Computed values

With GGA-PBEsol, we obtain for SrZnSn2 [P21/m] a DOS within ~0.4 eV of E_F of 0.252 states/eV per atom.
With PET-OMAD-S (machine-learned potential), we obtain for Au2 Mg1 Sr1 Zn2 [P-3m1, No. 164] a Voigt–Reuss–Hill shear modulus of 27.05 GPa, a modulus of elasticity (Hill average) of 70.96 GPa, an elastic stiffness coefficient c11 of 127.9 GPa, an elastic stiffness coefficient c12 of 68.46 GPa, an elastic stiffness coefficient c13 of 33.10 GPa and an elastic stiffness coefficient c33 of 75.68 GPa.
With DFT-LDA, we obtain for a sheet of ScGeBiTe4 [R3m] (1 layer) an enthalpy of formation of -0.47 eV atom⁻¹.
With BLYP, we obtain for neutral Ga on the Si site in Co1 Ga1 Ru1 Si1 [F-43m, No. 216] (32-atom cell, chemical potentials of the pure elements) (remark: doubtful: it includes the strain energy of another functional's geometry) an energy of formation of -0.01 eV.
Calculations on neutral La on the Ru site in Ge2 La1 Ni1 Ru1 [I-4m2, No. 119] (25-atom cell, chemical potentials of the pure elements) with optB86b-vdW (remark: doubtful: it includes the strain energy of another functional's geometry) yield an energy of formation of 1.69 eV.
Measurements on Ag (Fm-3m) find a mean surface energy of 1.13 J/m². With SCC-DFTB (tight binding), we obtain for the 4H hexagonal silver (11-20) surface (5.7 Å slab) a surface energy γ of 1.18 J/m².
With HSE06 hybrid DFT, we obtain for the (100) facet of lanthanum cobaltite (LaCoO3) [Pnma, No. 62] (10.6 Å slab) (remark: doubtful) an E_vac − E_CBM of 5.46 eV.
With HSE06 hybrid DFT, we obtain for a (11-20) film of barium hexafluoronickelate(IV) (BaNiF6) (t ≈ 11 Å, outermost F atoms replaced with Br) (remark: doubtful: the run may have ended in a false, metastable or unconverged electronic or spin state) a DOS within ~0.2 eV of E_F of 0.287 states/eV per atom, a spin polarization around the Fermi energy of -24.12 % and a maximum local spin moment of 1.858 μ_B.
Calculations on Cu2 Na2 S4 Zr1 [C2/m, No. 12] with HSE06 hybrid DFT yield a computed bandgap energy of 0.92 eV.
With GGA-PBEsol, we obtain for a (110) film of Mo1 Nb8 (slab thickness of about 14 Å) a DOS within ~0.2 eV of E_F of 1.269 states/eV per atom.
Calculations on neutral Sn on the S site (site 2 of 3) in Li2 S3 Sn1 [C2/c, No. 15] (supercell of 24 atoms) with r2SCAN meta-GGA yield a mean outward relaxation of the nearest neighbours around the defect of 0.283 Å and a maximum host-atom displacement of 0.854 Å.
With rev-vdW-DF2, we obtain for Rh-site Ni in I3 Rh1 Te6 [R-3c, No. 167] (1 out of 4) a total magnetic moment per cell of 0.998 μ_B and a maximum local spin moment of 0.424 μ_B.
With r²SCAN+SOC, we obtain for Ta-site Cu in C15 TaCr2 (1 out of 8) a DOS within ~0.4 eV of E_F of 0.760 states/eV per atom.
Calculations on Cl2 F4 Lu1 Y1 [I4/mmm, No. 139] with GGA-PBEsol (remark: doubtful) yield an orientationally averaged effective hole mass (harmonic average) of 2.200 m_0.
As measured, Ga2S3 (Cc) has a formation enthalpy of -122.8 kcal/mol (298 K). Calculations on Ga2S3 [I41md] with GGA-PBEsol yield an enthalpy of formation of -0.67 eV atom⁻¹.
With r2SCAN meta-GGA, we obtain for In2Ga2ZnCuO8 [Pm] a mean separation ⟨d⟩ between zinc and its 4 closest neighbors of 1.965 Å and a mean separation ⟨d⟩ between copper and its 4 closest neighbors of 2.002 Å.
Calculations on In-site Hg in In2 S2 Se1 [C2/c, No. 15] (1 out of 12) with r2SCAN meta-GGA yield a lattice parameter a of 11.65 Å, a b lattice parameter of 6.743 Å, a c of 7.224 Å and a volumetric strain based on volume per atom of 0.509 %.
Calculations on the Ge1 N1 Ni1 Sr1 (100) surface [P4/nmm, No. 129] (3.8 Å slab) with r2SCAN meta-GGA yield an electron work function of 2.68 eV.
Calculations on Hf1 Te1 [I41md, No. 109] with mBJ yield a computed bandgap energy of 0.00 eV.
Calculations on the O6 Sb1 Sr2 Y1 (11-20) surface [R-3, No. 148] (11.7 Å slab) with vdW-DF2 yield an E_vac − E_CBM of 3.30 eV.
With GGA-PBEsol, we obtain for Ir-site Ag (11-fold site) in Ir3 Mg2 Ta2 [R-3m, No. 166] (1 out of 12) an energy of substitution of 2.32 eV.
Calculations on the Pt8 Ti1 (100) surface [I4/mmm, No. 139] (16.6 Å slab) with v2-sregTM yield a DOS within ~0.2 eV of E_F of 1.026 states/eV per atom.
Calculations on Cu1 Pt8 [I4/mmm, No. 139] with MS1 yield a DOS within ~0.4 eV of E_F of 1.237 states/eV per atom.
With SCAN, we obtain for Al-site Zn in aluminum diboride (AlB2) [P6/mmm, No. 191] (1 out of 8) a DOS within ~0.4 eV of E_F of 0.126 states/eV per atom.
Calculations on a neutral Mg vacancy defect (site 2 of 2) in Mg4 N8 Ta3 Ti1 [R-3m, No. 166] (supercell of 32 atoms) with r2SCAN meta-GGA yield a DOS within ~0.4 eV of E_F of 0.253 states/eV per atom.
With GGA-PBEsol, we obtain for neutral K on the Fr site in Br6 Fr2 K1 Y1 [Fm-3m, No. 225] (40-atom cell, chemical potentials of the pure elements) an energy of formation of 0.46 eV.
With rev-vdW-DF2, we obtain for Br3 Cl1 O4 Pb4 Sr2 [P1, No. 1] an enthalpy of mixing ΔH_mix from the C2/m end members SrPb2O2Cl2 and SrPb2O2Br2 of 0.943 meV atom⁻¹.
With BEEF-vdW, we obtain for N-site S in manganese mononitride (MnN) [I4/mmm, No. 139] (1 out of 16) a DOS within ~0.4 eV of E_F of 0.513 states/eV per atom, a spin polarization around the Fermi energy of -0.03 %, a total magnetic moment per cell of 0.531 μ_B and a maximum local spin moment of 3.129 μ_B.
Calculations on the (001) surface of Ti5In6 [Immm] (13.2 Å film) with r2SCAN meta-GGA yield an electron work function of 3.96 eV.
With r2SCAN meta-GGA, we obtain for the As2 Ba1 Cd1 Sr1 (100) surface [Cmc21, No. 36] (4.5 Å slab) a surface energy γ of 0.70 J/m².
With HSE06 hybrid DFT, we obtain for Ir2 La3 Pt1 Sn3 [P31m, No. 157] a DOS within ~0.4 eV of E_F of 0.378 states/eV per atom.
Calculations on MgHf2C [P63/mmc] with HSE06 hybrid DFT yield a DOS within ~0.4 eV of E_F of 0.470 states/eV per atom.